First-principles data

hafnium diboride (P6/mmm, no. 191), AlB2-type, (0001)[1-100] shear, other stress components relaxed by GGA-PBEsol (remark: the same calculation in r2SCAN missed its lab check; in r2SCAN an instability sets in before the peak) → ideal shear strength (ISS) taken as the first peak in true stress 44.8 GPa
zinc selenide (F-43m, no. 216), fully relaxed (111)[11-2] shear deformation by HSE06 on r²SCAN geometries (remark: the same calculation in r2SCAN missed its lab check; another distortion may set in much earlier) → τ_ideal (est. at r2SCAN γ_peak) 5.18 GPa
cadmium telluride (F-43m, no. 216), fully relaxed (111)[-1-12] shear deformation by RPBE (remark: the same calculation in r2SCAN missed its lab check; in r2SCAN an instability sets in before the peak) → ideal shear strength (ISS) taken as the first peak in true stress 3.44 GPa
boron phosphide (F-43m, no. 216), fully relaxed (111)[-1-12] shear deformation by RPBE (remark: the same calculation in r2SCAN missed its lab check) → ideal shear strength (ISS) taken as the first peak in true stress 36.1 GPa
boron arsenide (F-43m, no. 216), (111)[11-2] shear at a constant hydrostatic pressure of 8 GPa, other stress components relaxed, stress and strain relative to the hydrostatic state by HSE06 on r²SCAN geometries (remark: not checked against measurements; another distortion may set in much earlier) → τ_ideal (est. at r2SCAN γ_peak) 24.2 GPa
ruthenium (P63/mmc, no. 194), fully relaxed (11-20)[0001] shear deformation by RPBE (remark: the same calculation in r2SCAN missed its lab check; in r2SCAN an instability sets in before the peak) → ideal shear strength (ISS) taken as the first peak in true stress 19.1 GPa
silicon carbide (P63mc, no. 186), wurtzite phase, under pure shear stress on the (10-10) plane in the [-12-10] direction by RPBE (remark: the same calculation in r2SCAN missed its lab check) → ideal shear strength (ISS) taken as the first peak in true stress 34.8 GPa
CuZn (Pm-3m), in shear on (112) along [-1-11], other stresses relaxed by RPBE (remark: the same calculation in r2SCAN missed its lab check; so low a stress is rough, and there may be a later peak; the crystal gives way abruptly) → ideal shear strength (ISS) taken as the first peak in true stress 0.34 GPa
AlTi2C (P63/mmc, no. 194), MAX phase, shear system (0001)[2-1-10], all other stress components held at zero by GGA-PBEsol (remark: the same calculation in r2SCAN missed its lab check) → ideal shear strength (ISS) taken as the first peak in true stress 10.8 GPa
germanium (Fd-3m, no. 227), ordered alloy with tin at a site fraction x = 1/16 on the germanium sublattice, charge-neutral Ge15Sn cell with F-43m symmetry, sheared on the (111) plane in the [11-2] direction, remaining stresses relaxed to zero by GGA-PBEsol (remark: not checked against measurements; earlier instabilities weren't tested) → ideal shear strength (ISS) taken as the first peak in true stress 4.24 GPa, engineering shear strain γm corresponding to the stress maximum 24.5 %, relative change in theoretical shear strength compared with the undoped material -10.4 %
tin dioxide (P42/mnm, no. 136), rutile-type, [001] shear of (010) planes, otherwise stress-free by HSE06 on r²SCAN geometries (remark: the same calculation in r2SCAN missed its lab check; another distortion may set in much earlier) → τ_ideal (est. at r2SCAN γ_peak) 23.3 GPa
nickel trialuminide (Pnma, no. 62), cementite-type structure, axes c < a < b, in shear on (010) along [001], other stresses relaxed by r2SCAN meta-GGA (remark: this method missed its lab check) → ideal shear strength (ISS) taken as the first peak in true stress 9.20 GPa, ideal-strength-to-shear-modulus ratio 0.101
GaSb (F-43m), in shear on (111) along [1-10], other stresses relaxed by RPBE (remark: the same calculation in r2SCAN missed its lab check) → ideal shear strength (ISS) taken as the first peak in true stress 3.94 GPa
tantalum carbide (Fm-3m, no. 225), fully relaxed (001)[110] shear deformation by RPBE (remark: the same calculation in r2SCAN missed its lab check; in r2SCAN an instability sets in before the peak) → ideal shear strength (ISS) taken as the first peak in true stress 33.8 GPa
AuAl2 (Fm-3m), fluorite-type structure, in shear on (001) along [110], other stresses relaxed by r2SCAN meta-GGA (remark: this method missed its lab check; in r2SCAN an instability sets in before the peak) → ideal shear strength (ISS) taken as the first peak in true stress 12.4 GPa, ideal-strength-to-shear-modulus ratio 0.228
Al3Sc (Pm-3m), L12 structure, in shear on (001) along [100], other stresses relaxed by GGA-PBEsol (remark: the same calculation in r2SCAN missed its lab check; in r2SCAN an instability sets in before the peak) → ideal shear strength (ISS) taken as the first peak in true stress 10.6 GPa
gallium oxide (R-3c, no. 167), α-Al2O3 structure type, shear plane (0001), shear direction [1-100], other σij = 0 by r2SCAN meta-GGA (remark: this method missed its lab check) → ideal shear strength (ISS) taken as the first peak in true stress 9.74 GPa, ideal-strength-to-shear-modulus ratio 0.113
indium phosphide (F-43m, no. 216), ordered alloy with tin at a site fraction x = 1/8 on the indium sublattice, charge-neutral In7SnP8 cell with F-43m symmetry, sheared on the (111) plane in the [11-2] direction, remaining stresses relaxed to zero by r2SCAN meta-GGA (remark: not checked against measurements; another distortion may set in much earlier; earlier instabilities weren't tested) → ideal shear strength (ISS) taken as the first peak in true stress 3.60 GPa, engineering shear strain γm corresponding to the stress maximum 45.5 %, relative change in theoretical shear strength compared with the undoped material -24.2 %
AlP (F-43m), in shear on (111) along [1-10], other stresses relaxed by r2SCAN meta-GGA (remark: this method missed its lab check) → ideal shear strength (ISS) taken as the first peak in true stress 8.93 GPa, ideal-strength-to-shear-modulus ratio 0.213